monoclinic hafnia (P2_1/c), V_O–V_O, charge +1, spin 1/2, on the O site with 4 Hf at a mean 2.20 Å and the O site with 3 Hf at a mean 2.08 Å, about C1 symmetry, nucleus: Hf with 7 O at 2.04 to 2.25 Å, 3.39 Å from the atom with the most spin by HSE06 hybrid DFT (remark: hardly checked against measurements for such a metal; the orbital term is left out, and may be large; the isotropic part lacks core polarization) → ¹⁷⁷Hf A-tensor eigenvalue of smallest magnitude 10.2 MHz, ¹⁷⁷Hf A-tensor eigenvalue of intermediate magnitude 10.6 MHz, ¹⁷⁷Hf HFC principal value A_ii (greatest in magnitude) 11.3 MHz